HSE06 predicts that CaMgAl4C4 in P-3m1 has a calculated lowest direct bandgap of 2.60 eV.
GGA-PBEsol gives RuBe2Al4 in Cmmm a modulus of rigidity (G) of 93 GPa and a Young's modulus of elasticity of 226 GPa.
r²SCAN gives TlGeTaO5 in Pna2_1 a ρ_calc of 7.10 g/cm^3, an energy relative to competing phases of -15 meV/atom and an atomization energy per atom of 5.76 eV/atom.
r²SCAN gives Ag6NiGe2O6 in P-31m a K0 of 139 GPa.
r²SCAN gives L21 DyCu2In a K0 of 97 GPa.
Slack's formula on r2SCAN+U's elastic constants gives alpha-VO(SO4) a phonon thermal conductivity at T = 300 K (Slack model) of 10.3 W/(m·K).
Boltzmann equation in r2SCAN+U gives PtVO4 in I4_1md (temperature: 300, grain: 50) (remark: without scattering by spins) a directionally averaged κL at 300 K (BTE, r2SCAN+U) of 26.17 W/(m·K), a minimum over directions of the lattice thermal conductivity κl at 300 K from Boltzmann transport using r2SCAN with a Hubbard U correction of 22.34 W/(m·K), a ratio of κph along the most conductive direction to that along the least conductive (300 K, Boltzmann equation, r²SCAN+U) of 1.51 and a r2SCAN+U direction-averaged lattice thermal conductivity κL for 50 nm grains at 300 K of 9.6 W/(m·K).
r²SCAN gives Fe3CoNi4 in P4/mmm a maximum local moment m_max of 3.04 μB, a μ_0M_s of 1.75 T, an absolute DOS spin polarization at EF of 55 % and an E(lowest non-FM order) − E(FM) of 54 meV per magnetic atom.
r2SCAN+rVV10 gives Ta3H2 in Cccm a K0 of 219 GPa.
HSE06 with spin-orbit coupling where it matters, at 300 K gives ZnInNS in P3m1 an n-type DOS effective mass md* at the HSE06 level of 0.12 mₑ.
HSE06, on the structure from r2SCAN+rVV10 gives IrAsS in Pca2_1 a high-frequency dielectric constant (HSE06) of 12.40.
r2SCAN+rVV10 predicts that GaSn2Ge2 in I4_1/amd has a K0 of 55 GPa.